Relaxed structures from a DFT study of an N vacancy near the interface of SiO2 on the polar faces of Al0.25Ga0.75N

They can include metastable forms and reference structures, such as a clean host or a free molecule. Learned potentials proposed many of the starting structures, and made any amorphous part.

A periodic cell (Al20Ga59H6N74O73Si33, charge -1), relaxed in HSE06:
265
Lattice="11.4786 0 0 -0.4415 11.4701 0 0.8757 -0.6175 24.9292" pbc="T T T"
N 2.249 8.796 0.4
N 8.476 7.147 0.487
N 5.425 7.875 0.634
N 4.595 11.008 0.57
N 9.376 4.119 0.682
N 6.221 4.847 0.733
N 3.272 5.675 0.698
N 0.131 6.41 0.689
N 7.748 10.294 0.849
N 1.873 0.375 0.88
N 7.196 1.853 0.882
N 1.012 3.352 0.861
N 10.724 9.537 0.851
N 10.355 1.102 0.957
N 4.109 2.63 0.976
Ga 4.059 9.221 1.142
Ga 8.004 5.374 1.244
Ga 1.895 6.99 1.247
Ga 10.27 7.682 1.231
Ga 11.131 4.662 1.332
Ga 7.19 8.481 1.296
Al 1.026 10.031 1.283
Ga 6.738 0.036 1.384
Ga 3.743 0.775 1.377
Ga 8.98 2.357 1.415
Ga 2.772 3.929 1.425
Al 4.997 6.133 1.352
Al 0.583 1.612 1.485
Ga 5.882 3.128 1.504
Al 9.448 10.824 1.452
N 4.032 9.064 3.061
N 8.005 5.426 3.229
N 4.979 6.16 3.249
N 1.918 6.955 3.228
N 10.24 7.697 3.206
N 7.12 8.46 3.239
N 1.064 9.96 3.197
N 6.698 0.049 3.323
N 3.75 0.774 3.338
N 0.62 1.602 3.347
N 11.135 4.656 3.275
N 9.39 10.769 3.322
N 8.94 2.376 3.353
N 5.882 3.175 3.41
N 2.785 3.955 3.354
Al 5.376 7.941 3.812
Al 2.344 8.709 3.823
Ga 1.973 0.295 3.921
Ga 10.299 1.1 3.924
Ga 1.008 3.413 3.94
Ga 9.357 4.185 3.915
Al 6.29 4.943 3.911
Al 3.231 5.714 3.888
Ga 0.125 6.449 3.86
Ga 8.472 7.205 3.876
Ga 10.744 9.484 3.852
Ga 7.585 10.261 3.926
Ga 7.165 1.832 3.964
Ga 4.102 2.603 3.965
Ga 4.524 10.784 4.055
N 5.392 7.959 5.732
N 6.304 4.972 5.805
N 3.19 5.763 5.791
N 0.143 6.447 5.835
N 8.481 7.261 5.826
N 2.335 8.713 5.757
N 10.723 9.53 5.8
N 2.02 0.348 5.87
N 10.305 1.115 5.856
N 7.179 1.88 5.897
N 4.077 2.722 5.892
N 0.96 3.448 5.87
N 9.412 4.227 5.86
N 7.496 10.353 5.886
Al 4.116 9.261 6.225
Ga 0.629 1.613 6.443
Ga 8.966 2.41 6.44
Ga 2.74 3.975 6.449
Al 11.148 4.697 6.44
Al 1.887 6.978 6.393
Ga 10.263 7.746 6.422
Ga 1.034 10.045 6.409
Ga 9.351 10.798 6.418
Al 6.622 0.199 6.53
Ga 5.862 3.204 6.486
Ga 8.045 5.474 6.498
Ga 4.974 6.226 6.48
Ga 7.114 8.519 6.463
Ga 3.928 0.86 6.556
N 4.157 9.274 8.218
N 11.146 4.684 8.327
N 1.897 6.98 8.304
N 6.748 0.131 8.412
N 0.584 1.608 8.385
N 8.937 2.411 8.362
N 2.769 3.95 8.395
N 10.227 7.766 8.367
N 7.099 8.494 8.431
N 1.011 10.096 8.384
N 9.384 10.787 8.351
N 5.826 3.253 8.451
N 7.997 5.454 8.453
N 5.022 6.259 8.48
N 3.603 0.945 8.577
Ga 2.374 8.79 8.827
Ga 10.256 1.121 8.94
Ga 0.082 6.481 8.909
Al 1.87 0.389 8.96
Ga 7.173 1.941 9.027
Al 4.079 2.733 8.971
Ga 0.995 3.409 9.019
Ga 9.379 4.185 9.008
Ga 3.242 5.709 9.023
Ga 10.701 9.536 8.989
Ga 7.616 10.293 8.982
Ga 4.529 11.056 8.955
Al 6.287 4.974 9.137
Ga 8.466 7.246 9.078
Al 5.381 8.036 9.085
N 10.246 1.134 10.848
N 4.055 2.753 10.827
N 0.121 6.515 10.833
N 2.324 8.731 10.789
N 1.865 0.379 10.909
N 9.4 4.126 10.925
N 7.636 10.308 10.898
N 7.223 1.933 10.963
N 0.96 3.328 10.968
N 3.167 5.751 11.017
N 8.49 7.249 11.02
N 10.717 9.572 10.986
N 4.483 11.009 10.971
N 6.287 4.956 11.102
Al 1.841 6.99 11.135
N 5.308 8.093 11.083
Ga 3.679 0.95 11.188
Ga 1.043 10.043 11.312
Ga 6.727 0.136 11.501
Al 0.488 1.564 11.514
Al 8.981 2.386 11.538
Ga 11.169 4.698 11.502
Ga 9.366 10.853 11.499
Ga 5.806 3.107 11.62
Ga 7.175 8.557 11.646
Ga 2.708 3.914 11.676
Ga 8.134 5.426 11.676
Ga 10.276 7.746 11.701
Al 3.917 9.322 11.666
Ga 4.946 6.25 11.784
O 11.694 0.99 13.133
O 5.271 2.157 13.121
O 9.294 2.166 13.232
H 2.735 3.83 13.202
O 11.39 5.19 13.231
H 10.505 7.886 13.215
O 2.908 9.466 13.17
O 6.896 -0.102 13.264
O 8.716 5.307 13.391
O 7.534 8.921 13.413
O 4.974 6.18 13.623
O 9.069 11.072 13.672
Si 10.288 1.112 13.92
Si 7.497 10.413 13.996
Si 10.11 5.272 14.191
Si 5.334 2.36 14.71
Si 3.122 9.269 14.786
O 6.445 3.544 14.924
O 4.379 10.22 15.049
Si 4.257 6.348 15.056
O 3.449 7.736 15.07
O 3.826 2.701 15.209
O 10.245 4.03 15.218
O 10.145 6.573 15.196
O 3.102 5.213 15.252
O 10.661 1.482 15.449
O 6.988 10.489 15.537
O 5.801 1.115 15.625
O 1.241 3.227 15.677
Si 2.773 3.742 15.838
O 1.873 9.587 15.79
Si 5.48 11.008 15.908
Si 11.148 2.956 15.983
O 7.874 5.566 16.021
Si 7.244 4.063 16.218
O 5.238 6.411 16.383
Si 9.042 6.678 16.355
O 8.686 8.264 16.58
O 10.93 9.699 16.694
O 8.281 2.967 16.791
Si 0.996 9.428 17.152
O 3.044 3.814 17.41
O 6.124 4.191 17.387
Si 9.495 9.408 17.408
O 5.099 10.647 17.428
O 10.757 3.039 17.567
O 8.601 10.733 17.712
Si 5.722 5.705 17.781
O 9.593 6.218 17.808
O 1.102 7.975 17.919
Si 9.222 2.948 18.117
O 1.48 10.569 18.221
O 7.036 6.273 18.597
Si 3.193 4.635 18.768
O 4.474 5.634 18.792
O 9.044 1.584 18.944
O 9.916 8.919 18.897
Si 5.476 -0.397 18.977
O 1.899 5.585 18.958
Si 8.561 5.778 18.978
Si 8.543 0.062 19.055
O 4.536 0.921 19.135
O 8.75 4.167 19.091
O 6.974 0.048 19.328
Si 1.447 7.104 19.268
Si 1.739 -0.351 19.745
O 3.418 3.454 19.835
O 4.533 9.766 19.822
O 2.138 1.2 19.95
O 2.686 7.857 19.974
Si 3.618 1.876 20.088
Si 10.027 9.843 20.23
O 11.252 10.879 20.183
O 9.019 6.488 20.344
O 11.673 6.906 20.301
O 8.731 10.779 20.346
Si 3.332 9.136 20.719
O 2.209 10.295 20.788
Si 10.292 7.132 21.105
O 10.156 8.724 21.365
O 4.357 1.895 21.515
O 5.766 -0.28 22.107
O 3.632 8.657 22.247
Si 5.238 1.136 22.612
O 10.171 6.466 22.611
O 6.156 8.599 23.131
O 5.345 4.147 23.223
O 1.532 7.289 23.204
O 11.473 4.234 23.287
O 2.747 4.698 23.318
O 7.431 6.229 23.347
O 6.438 1.901 23.387
O 10.196 1.88 23.385
O 8.773 4.059 23.368
O 1.537 0.863 23.539
O 4.7 6.565 23.506
Si 2.658 8.366 23.535
Ga 6.006 10.332 23.532
O 8.737 8.312 23.564
O 7.747 10.876 23.562
O 4.106 0.643 23.734
Ga 7.012 3.676 23.726
Ga 1.175 5.548 23.667
Si 8.971 6.73 23.678
O 1.977 9.855 23.657
O 10.32 10.33 23.655
Si 10.197 3.424 23.796
Si 4.201 5.045 23.827
Si 6.17 7.191 23.797
Ga 11.274 0.567 23.911
Si 8.845 9.836 24.016
Si 2.709 -0.076 24.056
H 8.031 1.196 24.789
H 1.91 2.695 24.767
H 11.537 9.029 24.763
H 5.066 2.023 24.893

A periodic cell (Al20Ga59H6N74O73Si33, charge -2, net moment 1 μB), relaxed in HSE06:
265
Lattice="11.4786 0 0 -0.4415 11.4701 0 0.8757 -0.6175 24.9292" pbc="T T T"
N 2.236 8.803 0.386
N 8.464 7.157 0.484
N 5.417 7.879 0.622
N 4.584 11.011 0.558
N 9.363 4.125 0.667
N 6.209 4.852 0.72
N 3.262 5.68 0.684
N 0.118 6.416 0.674
N 1 3.358 0.847
N 10.711 9.543 0.836
N 7.736 10.3 0.832
N 1.857 0.378 0.866
N 10.342 1.11 0.941
N 7.182 1.859 0.869
N 4.095 2.636 0.964
Ga 4.047 9.225 1.135
Ga 7.992 5.38 1.24
Ga 1.883 6.995 1.238
Ga 10.259 7.688 1.226
Ga 11.118 4.667 1.323
Al 4.985 6.138 1.345
Ga 7.176 8.489 1.294
Al 1.012 10.036 1.277
Ga 6.725 0.043 1.379
Ga 3.729 0.781 1.37
Ga 8.966 2.363 1.407
Ga 2.759 3.935 1.418
Al 9.435 10.831 1.441
Al 0.569 1.618 1.476
Ga 5.868 3.134 1.497
N 4.016 9.067 3.046
N 7.988 5.431 3.218
N 4.963 6.166 3.238
N 1.903 6.96 3.211
N 10.224 7.701 3.192
N 7.104 8.467 3.23
N 1.048 9.965 3.181
N 6.683 0.058 3.31
N 3.735 0.781 3.324
N 0.604 1.611 3.332
N 8.924 2.384 3.339
N 2.769 3.962 3.342
N 11.12 4.662 3.261
N 9.373 10.777 3.306
N 5.866 3.182 3.399
Al 5.358 7.949 3.809
Al 2.329 8.714 3.814
Ga 10.727 9.491 3.844
Ga 1.957 0.301 3.913
Ga 10.284 1.107 3.917
Ga 0.992 3.419 3.938
Ga 9.342 4.192 3.911
Al 6.273 4.949 3.908
Al 3.214 5.72 3.884
Ga 0.111 6.455 3.856
Ga 8.457 7.211 3.871
Ga 7.569 10.27 3.921
Ga 7.149 1.84 3.96
Ga 4.085 2.609 3.963
Ga 4.508 10.79 4.059
N 5.371 7.963 5.723
N 2.316 8.717 5.733
N 2 0.355 5.849
N 10.286 1.124 5.841
N 9.395 4.236 5.849
N 6.285 4.977 5.796
N 3.171 5.771 5.78
N 0.127 6.454 5.82
N 8.463 7.266 5.812
N 10.701 9.536 5.779
N 7.161 1.89 5.887
N 4.057 2.733 5.885
N 0.943 3.456 5.862
N 7.475 10.362 5.87
Al 4.089 9.256 6.233
Ga 0.613 1.617 6.441
Ga 8.949 2.418 6.437
Al 11.131 4.707 6.44
Al 1.87 6.991 6.394
Ga 10.247 7.754 6.42
Ga 1.016 10.049 6.402
Ga 9.334 10.806 6.412
Al 6.597 0.208 6.522
Ga 5.841 3.21 6.488
Ga 2.722 3.986 6.454
Ga 8.026 5.481 6.496
Ga 4.953 6.23 6.481
Ga 7.096 8.526 6.455
Ga 3.902 0.868 6.558
N 4.13 9.279 8.207
N 11.127 4.694 8.321
N 1.879 6.995 8.291
N 0.984 10.099 8.341
N 9.36 10.799 8.333
N 6.719 0.138 8.398
N 0.562 1.613 8.371
N 8.914 2.423 8.353
N 5.801 3.258 8.448
N 2.752 3.96 8.395
N 7.974 5.458 8.444
N 10.21 7.769 8.35
N 7.082 8.499 8.412
N 4.998 6.259 8.47
N 3.573 0.943 8.566
Ga 10.234 1.128 8.934
Ga 0.074 6.497 8.913
Ga 2.333 8.816 8.876
Al 1.83 0.367 8.981
Ga 7.151 1.943 9.023
Al 4.053 2.732 8.979
Ga 0.976 3.413 9.014
Ga 9.36 4.195 9.009
Ga 3.21 5.73 9.037
Ga 10.696 9.547 8.996
Ga 7.594 10.301 8.968
Ga 4.502 11.053 8.961
Al 6.264 4.981 9.139
Ga 8.453 7.254 9.068
Al 5.362 8.038 9.07
N 10.214 1.15 10.84
N 4.034 2.74 10.835
N 11.591 6.531 10.831
N 2.306 8.764 10.797
N 1.808 0.387 10.881
N 9.381 4.137 10.926
N 10.652 9.573 10.929
N 7.591 10.324 10.881
N 7.2 1.937 10.952
N 0.939 3.349 10.953
N 3.141 5.766 11.03
N 8.466 7.247 11.004
N 5.317 8.079 11.043
N 4.453 11.006 10.973
N 6.268 4.961 11.105
Ga 3.606 0.926 11.153
Al 1.828 7.042 11.178
Ga 9.34 10.85 11.448
Ga 6.688 0.143 11.499
Al 0.472 1.576 11.488
Al 8.955 2.394 11.538
Ga 11.158 4.722 11.488
Ga 5.786 3.11 11.611
Ga 7.161 8.563 11.622
Al 3.918 9.277 11.643
Ga 2.686 3.919 11.671
Ga 8.12 5.439 11.681
Ga 10.255 7.786 11.673
Ga 0.96 10.052 11.674
Ga 4.927 6.264 11.786
O 11.667 1.088 13.128
O 5.324 2.205 13.149
O 9.236 2.181 13.24
H 2.72 3.826 13.199
O 11.393 5.188 13.225
H 10.438 7.866 13.196
O 3.187 9.143 13.242
O 6.875 -0.093 13.263
O 8.716 5.321 13.4
O 7.528 8.934 13.389
O 4.969 6.235 13.637
O 9.055 11.093 13.671
Si 10.26 1.14 13.906
Si 7.491 10.424 13.976
Si 10.118 5.278 14.186
Si 5.376 2.386 14.732
Si 3.227 9.196 14.855
O 6.468 3.578 14.984
Si 4.341 6.331 15.114
O 4.296 10.358 15.123
O 3.861 2.711 15.221
O 10.268 4.036 15.219
O 10.171 6.568 15.209
O 3.135 5.234 15.26
O 10.657 1.49 15.441
O 3.671 7.762 15.394
O 6.979 10.475 15.521
O 5.869 1.159 15.663
O 1.271 3.234 15.66
Si 2.801 3.755 15.827
O 1.874 9.485 15.751
Si 5.499 11.044 15.923
Si 11.178 2.954 15.962
O 7.947 5.514 16.091
Si 7.304 4.017 16.277
O 5.369 6.246 16.401
Si 9.091 6.653 16.385
O 8.698 8.232 16.605
O 10.943 9.671 16.707
O 8.352 2.908 16.805
Si 1.019 9.385 17.123
O 3.073 3.819 17.404
Si 9.509 9.381 17.419
O 6.236 4.101 17.505
O 5.19 10.658 17.456
O 10.826 3.024 17.561
O 8.613 10.705 17.732
Si 5.805 5.621 17.838
O 9.664 6.218 17.84
O 1.112 7.951 17.934
Si 9.301 2.913 18.125
O 1.524 10.539 18.177
O 7.102 6.227 18.654
Si 3.23 4.623 18.767
O 4.529 5.597 18.818
O 9.925 8.885 18.909
Si 5.534 -0.395 19
O 9.132 1.555 18.965
O 1.945 5.578 18.967
Si 8.636 5.747 19.002
Si 8.588 0.047 19.079
O 4.578 0.911 19.147
O 8.841 4.137 19.099
Si 1.487 7.093 19.276
O 7.022 0.069 19.38
Si 1.773 -0.372 19.694
O 3.434 3.436 19.829
O 4.585 9.76 19.833
O 2.157 1.184 19.897
O 2.732 7.852 19.966
Si 3.632 1.859 20.075
O 11.288 10.853 20.137
Si 10.066 9.817 20.228
O 11.73 6.884 20.331
O 9.085 6.452 20.375
O 8.773 10.755 20.367
Si 3.367 9.136 20.712
O 2.244 10.294 20.753
Si 10.348 7.118 21.129
O 10.22 8.712 21.373
O 4.335 1.883 21.52
O 5.755 -0.283 22.106
O 3.637 8.665 22.249
Si 5.227 1.133 22.611
O 10.202 6.472 22.644
O 6.16 8.601 23.118
O 5.336 4.148 23.21
O 1.53 7.292 23.186
O 8.763 4.056 23.348
O 11.471 4.225 23.274
O 2.74 4.708 23.302
O 7.437 6.237 23.337
O 6.429 1.902 23.377
O 10.186 1.883 23.369
O 1.528 0.869 23.52
O 4.703 6.565 23.49
O 8.741 8.322 23.54
Si 2.648 8.374 23.526
Ga 5.998 10.331 23.531
O 7.737 10.881 23.546
O 1.963 9.862 23.635
O 10.311 10.34 23.639
O 4.098 0.642 23.733
Ga 7.003 3.678 23.719
Ga 1.163 5.552 23.657
Si 8.974 6.743 23.678
Si 10.187 3.426 23.783
Si 4.194 5.049 23.816
Si 6.17 7.194 23.787
Ga 11.265 0.575 23.901
Si 2.696 -0.073 24.045
Si 8.837 9.844 24.002
H 11.524 9.034 24.749
H 8.016 1.202 24.776
H 1.897 2.703 24.754
H 5.051 2.031 24.882
